DFT results

HSE06 gives the (100) face of Ga3PAs2 (space group C2) (5.9 Å film) a calculated electronic band gap of 0.87 eV.